## B3Si (Imma), Pd substituting for B (site 2 of 4), 1 in 24
GAM results
remark: doubtful: it includes the strain energy of another functional's geometry
substitution energy: 4.5 eV

## tetragonal rutile O₂V, lanthanum-for-vanadium substitution, 1 out of 8
DFT-LDA results
remark: doubtful: it includes the strain energy of another functional's geometry
substitution energy: 0.5 eV

## Fe₂O₆SnTl (R3), ruthenium-for-iron substitution (site 2 of 2), 1 out of 8
r²SCAN+rVV10 results
remark: doubtful: it includes the strain energy of another functional's geometry
substitution energy: 2.1 eV

## CrIrTi₂ (Fm3̄m), silver-for-iridium substitution, 1 out of 8
r2SCAN meta-GGA results
remark: doubtful: it includes the strain energy of another functional's geometry
substitution energy: 3.6 eV

## Hf₃N₈NbZr₃ (R3̄m), lead-for-zirconium substitution, 1 out of 6
DFT (PBEsol) results
substitution energy: 6.9 eV

## Ag₃Cu₂ (I4/mmm), gold-for-copper substitution, 1 out of 10
SOGGA results
remark: doubtful: it includes the strain energy of another functional's geometry
substitution energy: -0.2 eV

## 1T-NbTe₂, titanium-for-niobium substitution, 1 out of 9
r²SCAN+SOC results
remark: doubtful: it includes the strain energy of another functional's geometry
substitution energy: -0.9 eV

## P₂PdRhSr (I4̄m2), indium-for-palladium substitution, 1 out of 5
DFT (PBEsol) results
substitution energy: 1.9 eV